DFT results

1. cubic NaTaO3: LDA (VWN) (remark: doubtful) directionally averaged hole effective mass (harmonic mean) 1.612 m0
2. AuInGeS4 in I-4: r2SCAN directionally averaged hole effective mass (harmonic mean) 0.464 m0
3. trigonal RbCrS2O8 in P-3, No. 147: r2SCAN (remark: doubtful) directionally averaged hole effective mass (harmonic mean) 7.823 m0
4. monoclinic C4H9PO4S in Pc, No. 7, +3% strain along [001], no Poisson relaxation: rVV10 directionally averaged hole effective mass (harmonic mean) 1.923 m0, elastic strain energy 0.594 meV per atom, applied uniaxial stress (σ > 0 for tension) 0.632 GPa
5. tetragonal ordered Si0.5Ge0.5O2 in I-4, No. 82: LMBJ (remark: doubtful) directionally averaged hole effective mass (harmonic mean) 6.789 m0
6. tetragonal K5AgO2Se in P4/mmm, No. 123, +2% strain along [001], no Poisson relaxation: LDA (remark: doubtful) directionally averaged hole effective mass (harmonic mean) 2.208 m0
7. tetragonal Na2AgAsS4 in I-4, No. 82: PBEsol directionally averaged hole effective mass (harmonic mean) 2.502 m0
8. tetragonal SrCu2S2 in I4/mmm, No. 139: rMGGAC directionally averaged hole effective mass (harmonic mean) 1.445 m0
9. rhombohedral CaMgPH in R-3m, No. 166, +2% isotropic strain within the (0001) plane: TPSS directionally averaged hole effective mass (harmonic mean) 0.474 m0, elastic strain energy 5.399 meV per atom, mean in-plane stress σ∥ (positive = tensile) 2.370 GPa
10. NaScAg2Cl6 in R3: PBEsol (remark: doubtful: two programs disagree under PBEsol) directionally averaged hole effective mass (harmonic mean) 2.160 m0
11. rhombohedral Pb2MgSn2Te5 in R-3m, No. 166: PBEsol (remark: doubtful: the gap is so narrow that the bands may be inverted) directionally averaged hole effective mass (harmonic mean) 0.096 m0
12. tetragonal scheelite BiVO4, uniaxial strain ε = -3% along [001]: r2SCAN directionally averaged hole effective mass (harmonic mean) 1.087 m0, elastic strain energy 4.745 meV per atom, applied uniaxial stress (σ > 0 for tension) -4.019 GPa